crystal & symmetry & case & functional & e²Qq/h of ¹¹⁵In [MHz] & N↑ − N↓ in the atom's Voronoi cell [electrons] \\
\hline
bixbyite indium oxide & Ia-3 & complex formed by a Mg substitutional on In and a Zr substitutional on In, charge +1, spin 1/2, on the In site with 6 O at a mean 2.18 Å and the In site with 6 O at a mean 2.19 Å, about C1 symmetry, nucleus: In with 6 O at 2.12 to 2.32 Å, 4.82 Å from the atom with the most spin & PBEsol on HSE06 geometries & -91.1 & 0.002 \\
IGZO & P2/m & Tc substitutional on Ga, Ga and Zn ordered in rows, charge 0, spin 2, about Cs symmetry, nucleus: In with 6 O at 2.14 to 2.22 Å, 3.64 Å from the atom with the most spin, mean of 2 alike & PBEsol on HSE06 geometries & 151 & 0.007 \\
monoclinic hafnium oxide & P2$_1$/c & complex formed by an In substitutional on Hf and a Ta substitutional on Hf, charge +1, spin 1/2, about C1 symmetry, nucleus: In with 7 O at 2.11 to 2.37 Å, part of the defect, 2.2 Å from the atom with the most spin & r²SCAN on HSE06 geometries & 98.1 & -0.004 \\
wurtzite gallium nitride & - & complex formed by a Ca substitutional on Ga and an In substitutional on Ga, charge 0, spin 1/2, about C1 symmetry, nucleus: In with 4 N at 2.07 to 2.12 Å, part of the defect, 4.89 Å from the atom with the most spin & PBEsol on HSE06 geometries & -89.0 & 0.000 \\